1. copper beryllium tin telluride (Cu$_2$BeSnTe$_4$) (I-4): HSE06+SOC undoped conductivity over relaxation time (a, 300 K) 2e-05 ×10¹⁸ per Ω m s, undoped conductivity over relaxation time (a, 600 K) 0.017 ×10¹⁸ per Ω m s, undoped conductivity over relaxation time (a, 900 K) 0.21 ×10¹⁸ per Ω m s, undoped conductivity over relaxation time (c, 300 K) 1.8e-05 ×10¹⁸ per Ω m s, undoped conductivity over relaxation time (c, 600 K) 0.015 ×10¹⁸ per Ω m s, undoped conductivity over relaxation time (c, 900 K) 0.19 ×10¹⁸ per Ω m s
2. titanium nickel arsenide (TiNiAs) (Pnma): DFT-r2SCAN energy of formation -0.8 eV/atom
3. strontium calcium bismuth sulfide (Sr$_2$Ca$_2$Bi$_2$S) (I4/mmm), positive charge carriers (holes): r2SCAN+SOC (remark: The undoped crystal's own electrons and holes change the coefficient by 10 μV/K or more up to 10¹⁸ per cm³ at 900 K, and the second set's often at heavier doping and lower temperature too. Those values hang on the gap, and on giving electrons and holes the same relaxation time. r2SCAN usually makes a gap too narrow) highest power factor over relaxation time (with a coefficient of at least 100 microvolt per K, 300 K) 3.1 ×10¹⁰ W/(m K² s)
4. PtGeS$_3$ (C2/m): r2SCAN+rVV10 mean phonon frequency (Pt) 123 cm-1, mean phonon frequency (Ge) 207 cm-1, mean phonon frequency (S) 289 cm-1